Simulation summary

Crystal	Case	Functional	Remark	Result
Zr at the (11-24)[1-100] symmetric tilt grain boundary in hcp Ru	one solute atom per 0.65 nm²	r2SCAN meta-GGA	only its sign was checked against measurements; the host has moments that may be an artifact	free-surface minus interface segregation energy per solute atom (Rice-Wang, negative = embrittling), with the most stable site on either fracture surface -0.80 eV; solute-induced change in work of separation, with the solute at its most stable site on either fracture surface -0.20 J/m^2
Si at the Σ5 (001) twist grain boundary in fcc Al	one solute per 0.80 nm² of boundary area	r2SCAN meta-GGA	only its sign was checked against measurements	free-surface minus interface segregation energy per solute atom (Rice-Wang, negative = embrittling), with the most stable site on either fracture surface -0.09 eV; solute-induced change in work of separation, with the solute at its most stable site on either fracture surface -0.02 J/m^2
Li segregated at the Σ5 (310)[001] symmetric tilt grain boundary in bcc Mo	one solute per 0.78 nm² of boundary area	r2SCAN meta-GGA	only its sign was checked against measurements	free-surface minus interface segregation energy per solute atom (Rice-Wang, negative = embrittling), with the most stable site on either fracture surface -1.91 eV; solute-induced change in work of separation, with the solute at its most stable site on either fracture surface -0.39 J/m^2
substitutional Zn on the Rh site at the Σ3 (111)[1-10] symmetric tilt grain boundary of CsCl-type RhAl	one solute per 0.61 nm² of boundary area	GGA-PBEsol	not checked against measurements; the fracture surfaces are metastable	effect of solute on work of separation, per solute atom, Rice-Wang (positive = cohesion-enhancing, negative = embrittling), without solute rearrangement to other surface sites -0.73 eV